{"compound": "Si vacancy with added 2 H near the interface of SiO2 on the polar faces of 4H-SiC", "system": "in the 4H-SiC, 0.7 Å away from interface 1 with SiO2, Si face (0001)", "method": "DFT (r2SCAN)", "remark": "one site in one model; the defect moves or rebonds away from this site; includes a wider rearrangement of the stack; not checked against measurements", "binding energy (positive if bound) relative to 2 separate atoms of interstitial H 7.0 Å into the 4H-SiC (Fermi level at mid-gap of 4H-SiC) [eV]": 7.31}